1. Hg impurity in 250-nm-thick Ga18In18N36 with a doping concentration of 1 × 10¹⁷ cm⁻³: VASP (HSE06 on PBE+U geometries) transition level referenced to the VBM 0.7562 eV, log₁₀ τ_SRH -7.78 s
2. C incorporated into GaN: VASP (PBE) transition level referenced to the VBM 0.4524 eV, common logarithm of the hole capture coefficient Ch -5.49 cm³/s, DLTS signal peak temperature Tp 198 K, rate coefficient for radiative electron capture 1.56 10⁻¹³ cm³/s